Computed values

Mn2Co2Al in No. 139 | DFT (r2SCAN) | bulk modulus B: 135 GPa
Cu2PdPtO4 in No. 58 | DFT (r2SCAN) | ΔEf: -0.70 eV per atom